DFT results

germanium (Ge) (space group #227), Ni substituting for Ge at the Lomer dislocation, Burgers vector 1/2⟨110⟩, line along ⟨110⟩, glide plane (001), core structure: 5/7 ring, one defect per 16.1 Å of line; DFT-r2SCAN (remark: the crystal between the cell's cores is strongly sheared); shortest bond length of Ni at the dislocation core in the -1 charge state: 2.25 Å; Löwdin Q(Ni), core site, charge state -1: 0.59 e; Hirshfeld μ(Ni), core site, charge state -1: 0.42 μ_B; distance of the lowest-energy site from the dislocation core centre, charge state -1: 9.0 Å; excess Voronoi volume of its most stable site in the clean dislocation core, for charge state -1: 2.0 %
SiO2 on Si(001) under 1.5% biaxial compression, Si atom (bonded to 4 O at 1.61 to 1.62 Å; bonded to the added O; 4.7 Å into the amorphous SiO2 from the interface) at interstitial O (charge -1; spin moment 1 μB; 4.1 Å into the amorphous SiO2 from the interface) in a stack; PBEsol ΔSCF on HSE06 geometries (remark: atoms' shifts narrowly missed their lab check; one small model of the interface; the mean of any spin-split line; includes a wider rearrangement of the stack; atoms move off their sites; a lower structure may be missing; the frozen core made Si's shifts 12% too large in test molecules; includes this model's interface dipole; not converged with the cell's size); BE(Si 2p) − mean BE(Si 2p inside defect-free Si): 3.54 eV
the gas-phase protolysis Ru(NH2)2F3 + NH3 → Ru(NH2)3F2 + HF; PW6B95-D3(BJ)//ωB97X-D3(BJ) (remark: the same calculation in ωB97M-V missed its lab check on activation energies); ΔH‡ (298 K, doublet path, vs. separated reactants): 7.0 kJ/mol
ligand redistribution CoCl2(g) + SiH(CH3)3(g) → CoHCl(g) + SiCl(CH3)3(g); ωB97M-V//ωB97X-D3(BJ) (remark: not checked against measurements); enthalpic barrier on the quartet potential energy surface at 298 K with respect to infinitely separated reactants: 45.8 kJ/mol
ZrN (space group Fm-3m), randomly placed Ta atoms on Zr sites, 12.0 per 100 lattice sites, or 24% of the Zr sites; r2SCAN on PBEsol geometries; density of states at the Fermi level: 0.34 states/(eV atom)
amorphous InGaZn4O7 with an amorphous Al2O3 overlayer, Al atom (bonded to 5 O at 1.76 to 1.90 Å; 4.6 Å from the defect's centre; 3.3 Å into the amorphous Al2O3 from the other interface) at an O vacancy with added H (charge +3; 3.7 Å into the amorphous Al2O3 from the interface) in a stack; r2SCAN ΔSCF on HSE06 geometries (remark: atoms' shifts narrowly missed their lab check; one small model of the interface; includes a wider rearrangement of the stack; atoms move off their sites; the passivant doesn't stay bonded at the defect; a lower structure may be missing; the frozen core made Al's shifts 12% off in test molecules); Al 2p CLS vs. mean BE inside defect-free a-Al2O3: 0.97 eV
SnO2 (space group P42/mnm), rutile-type structure, in shear on (010) along [001], other stresses relaxed; RPBE (remark: the same calculation in r2SCAN missed its lab check; another distortion may set in much earlier); theoretical shear strength at the first true-stress peak: 17.7 GPa
monoclinic hafnium oxide, F-on-O substitution complexed with a Ti-on-Hf substitution, charge 0, spin 1/2, on the O site with 3 Hf at a mean 2.08 Å, about C1 symmetry, nucleus: Hf with 7 O at 2.06 to 2.26 Å, 3.33 Å from the atom with the most spin; r2SCAN on HSE06 geometries (remark: hardly checked against measurements for such a metal; the isotropic part lacks core polarization); isotropic hyperfine coupling constant of ¹⁷⁷Hf: 9.46 MHz; ¹⁷⁷Hf anisotropic hyperfine parameter b (A∥ = a + 2b): 0.22 MHz
bond-breaking attack by aqueous HF, with HCl present, on the Si–O bond of the low-k SiOCH model cluster Si(CH3)(OH)2–OSi(OH)3, associative reaction path, 1 M etchant as a preformed complex, 3 added explicit waters; ωB97M-V/C-PCM//B3LYP-D4 (remark: this method missed its lab check; the change with temperature is unreliable); log10 k (Eyring, per bond, k in s⁻¹, 80 °C, 1 M preassociated etchant): 4.9
H/GaN(0001), with the reaction site excluded from the H coverage, reaction N2H4(g) + CH3* → N2H3* + CH4(g) (exchange with a surface group; the molecule's H atom bonds to the surface group's C atom, and the rest of the molecule stays on the surface) at a surface Ga atom, H coverage of 3/4 monolayer, adjacent Ga-H group, surface supercell of 1.05 nm²; ωB97M-V//r2SCAN+rVV10 (remark: not checked against measurements); activation energy from the adsorbed state: 1.68 eV; energy of the transition state above the separated reactants: -0.65 eV; barrier for the back reaction of the adsorbed products: 1.25 eV
C2H4 adsorption complex on an isolated two-dimensional WS2 single layer, adsorbed without dissociation, 0.72/nm²; RPBE-D3//r2SCAN+rVV10 (remark: not checked against measurements); adsorption energy (negative if bound): -0.23 eV
bare Rh(111), intact adsorbed HNEt2, coverage 1.01 per nm²; r2SCAN on r2SCAN+rVV10 geometries; work function after adsorption: 3.84 eV
interstitial Ca in amorphous Zr2Al2O7, charge state +2, E_F at midgap, averaged over the lowest-energy site of each cell; DFT-r2SCAN (remark: not checked against measurements; a learned potential made the glass); heat of solution relative to bulk Ca: -3.92 eV; incorporation energy relative to an isolated Ca atom: -6.02 eV
rutile (titanium dioxide), Al-on-Ti substitution complexed with a F-on-O substitution, defect charge of 0; DFT-r2SCAN (remark: such values missed their lab check); O 1s core-electron binding energy shift ΔCEBE referenced to defect-free bulk (initial-state model, mean of 2 atoms at a distance of 3.7 Å from the defect centre): -0.01 eV; initial-state chemical shift of the oxygen 1s binding energy for one atom 4.2 Å from the centre of the defect, referenced to the perfect lattice: 0.25 eV; initial-state chemical shift of the oxygen 1s binding energy for one atom 4.7 Å from the centre of the defect, referenced to the perfect lattice: 0.18 eV
α-gallium oxide (space group #167), Mg-on-Ga substitution, q = +1, defect density 1×10²⁰ cm⁻³, without phonon-carrier scattering, orientational average; r2SCAN + T-matrix and Boltzmann transport (remark: this method missed its lab check on dopants that give free carriers; the defect's scattering is probably a little low); phonon thermal conductivity at 300 K with defect-induced force-constant changes but no mass difference: 14.0 W/(m·K)
rock-salt magnesium oxide, Cu-on-Mg substitution, net spin moment: 2 μB for charge +1, 1 μB for charge 0; DFT-r2SCAN; generalised configuration coordinate offset ΔQ between the +1 and 0 charge states: 1.22 amu^½ Å; max. atomic displacement, +1/0: 0.13 Å
a-InGaZnO4 at a low density of 4.75 g/cm³, O vacancy holding one H (charge 0; as H on metal; the missing O was bonded to 2 In, 1 Ga and 1 Zn; nearest metals In at 1.9 Å, In at 2.5 Å, Zn at 2.6 Å, Ga at 2.9 Å and Zn at 3.4 Å); LAK on r2SCAN geometries (remark: not checked against measurements; a learned potential made the glass; it may ionize in a larger cell; this form is never the stable one in HSE06); root-mean-square width of the entire electron spin resonance spectrum arising from indium, gallium and hydrogen hyperfine interactions: 108.5 mT; root-mean-square width of the entire electron spin resonance spectrum arising from indium, gallium and hydrogen hyperfine interactions (neglecting the nucleus that broadens it most): 29.9 mT; unpaired-spin participation ratio relative to the cell size (about 170 atoms): 0.036
4H-silicon carbide, C-on-Si antisite complexed with a P-on-Si substitution, 4H polytype, charge 0, spin 1/2, on the quasi-cubic site of Si and the quasi-cubic site of Si, about C1 symmetry, nucleus: Si with 4 C at 1.88 to 1.93 Å, 3.03 Å from the atom with the most spin; r2SCAN on HSE06 geometries (remark: this charge is never the stable one; the isotropic part lacks core polarization); ²⁹Si isotropic hf coupling (A_xx + A_yy + A_zz)/3: -24.6 MHz; axial spin-dipolar term b of the ²⁹Si A-tensor (A∥ = a_iso + 2b): -1.76 MHz
hexagonal lanthanum oxide, Si-on-La substitution complexed with a Zr-on-La substitution, charge +1, spin 1/2, about Cs symmetry, nucleus: La with 7 O at 2.40 to 2.66 Å, 4.01 Å from the atom with the most spin, mean of 2 alike; DFT-HSE06 (remark: hardly checked against measurements for such a metal; this charge is never the stable one; the isotropic part lacks core polarization); ¹³⁹La Fermi contact hyperfine coupling: 20.2 MHz; anisotropic ¹³⁹La hyperfine coupling constant b (A∥ = a + 2b): 0.87 MHz
zinc-blende indium phosphide, Ta-on-In substitution, net spin moment: 0 μB for charge +2, 1 μB for charge +1; HISS (remark: this method missed its lab check); ε(+2/+1) − E_v: 0.57 eV; E_c − ε(+2/+1): 1.16 eV
ScBr3 on Al/Sc-terminated Al3Sc(111) in the presence of preadsorbed C2H5 (5.2 × 10¹⁴ cm⁻²), lateral cell area: 1.16 nm²; r2SCAN+rVV10//rev-vdW-DF2 (remark: the same calculation in rev-vdW-DF2 missed its lab check on clean surfaces; it binds differently on the clean surface); coverage-induced change in adsorption energy from the clean surface (positive if weaker): 1.89 eV
Si-Si bond cleavage by aqueous HF in the Si(OH)3-Si(GeH3)3 cluster model of SiGe, 3 added explicit waters, c(etchant) = 1 mol/L, along the associative path; r2SCAN-D4/SMD//B3LYP-D4 (remark: this method missed its lab check); complexation free energy at 25 °C (reactant complex minus separated reactants): 9.2 kJ/mol; ΔG‡(TS1) vs. separated reactants (Si–F formation + H transfer, 25 °C): 48.5 kJ/mol; ΔG(INT1, adduct) at 25 °C relative to separated reactants: 29.3 kJ/mol; ΔG(TS2, Si–Si cleavage) vs. separated reactants at 25 °C: 54.3 kJ/mol; G_rel of intermediate 2 after bond scission and attachment of a new group to the center (25 °C, reference: separated reactants): 28.2 kJ/mol; Gibbs energy ΔG of transition state 3 (involving 3 hydrogen transfers) at 25 °C referenced to the reactants at infinite separation: 28.0 kJ/mol
wurtzite aluminum nitride, Be-on-Al substitution complexed with a N vacancy, charge -1, spin 1/2, about Cs symmetry, nucleus: Al with 4 N at 1.86 to 1.91 Å, 5.86 Å from the atom with the most spin, mean of 2 alike; DD-PBE0 on HSE06 geometries (remark: the isotropic part lacks core polarization); ²⁷Al Fermi contact coupling A_iso: 16.1 MHz; axial part b of the aluminum-27 hyperfine interaction (A∥ = A_iso + 2b): 1.41 MHz
clean Ru(10-10) surface after uptake of 4.4 Cl atoms/nm², removal of one surface atom as Ru(g), A = 0.92 nm² per surface cell; rev-vdW-DF2//r2SCAN+rVV10 (remark: not checked against measurements; an upper bound; its electronic state is in doubt; r2SCAN+rVV10's magnetism here may be an artefact); minimum removal energy over the sites sampled, any ligands coming from the surface: 8.26 eV
gas-phase dissociative electron attachment e⁻ + MnCp(CO)(PH3) → Mn(CO)(PH3)⁻ + Cp; r2SCAN-D4//ωB97X-D3(BJ) (remark: not checked against measurements; a ground state's spin is unsure); thermodynamic threshold (T = 0 K): 3.15 eV
amorphous In-Ga oxide (In:Ga = 1:5), nearest metal to an H on metal at an O vacancy holding two H (charge +2); HSE06 ΔSCF on r2SCAN geometries (remark: not checked against measurements; a learned potential made the glass; some sites include a lasting rearrangement of the glass); 1σ spread of the Ga 2p core-level binding-energy shift over 9 sites where that atom is Ga: 0.25 eV
c-silicon, substitutional C complexed with a Cl interstitial defect, net spin moment: 0 μB for charge +1, 1 μB for charge 0; DFT-HSE06; generalised configuration coordinate offset ΔQ between the +1 and 0 charge states: 1.62 amu^½ Å; max. atomic displacement, +1/0: 0.21 Å
clean aluminum (111) surface, reaction Si2H6 → SiH3* + SiH3* (dissociative adsorption), lateral cell area of 1.10 nm²; transition-state theory on r2SCAN+rVV10 (remark: this method missed its lab check on barriers; a lower path may exist); base-10 logarithm of the rate constant (s⁻¹) at 300 °C, with the adsorbed state as the initial state: 1.6; base-10 logarithm of the rate constant (s⁻¹) at 400 °C, with the adsorbed state as the initial state: 3.3
indium zinc oxide (amorphous, 1 In per 5 Zn), O atom (bonded to 2 In and 2 Zn; 3.07 Å from the defect) at an O vacancy (charge 0; the missing O was bonded to 4 Zn; nearest metals Zn at 1.7 Å, Zn at 1.7 Å, Zn at 1.8 Å, Zn at 2.4 Å and Zn at 3.2 Å); HSE06 on r2SCAN geometries (remark: such values missed their lab check; a learned potential made the glass); ¹⁷O NMR quadrupolar coupling parameter C_Q: -2.00 MHz
amorphous Ga-Zn oxide (Ga:Zn = 2:1), O atom (bonded to 1 Ga and 3 Zn; to 2 Ga and 3 Zn without the defect; 2.32 Å from the defect) at an O vacancy holding two H (charge +2; as one H on metal and a hydroxyl; the missing O was bonded to 2 Ga and 2 Zn; nearest metals Ga at 1.9 Å, Zn at 1.9 Å, Ga at 2.4 Å, Zn at 2.5 Å and Zn at 3.3 Å); LAK on r2SCAN geometries (remark: such values missed their lab check; a learned potential made the glass); ¹⁷O NMR quadrupolar coupling parameter C_Q: -3.23 MHz
tetragonal lead titanate (space group #99), Rh-on-Ti substitution, each chemical potential set to the energy per atom of the pure element; DFT-HSE06 (remark: a lower state may be missing; a hybrid suits this metal reservoir poorly; not checked against measurements); formation energy (charge -2, Fermi level at VBM): 11.49 eV; formation energy (charge -3, Fermi level at VBM): 14.45 eV
the gas-phase silylation WH2Cp2 + SiHCl3 → WH(SiCl3)Cp2 + H2; PW6B95-D3(BJ)//ωB97X-D3(BJ) (remark: not checked against measurements); enthalpy of reaction at 298 K: -79.7 kJ/mol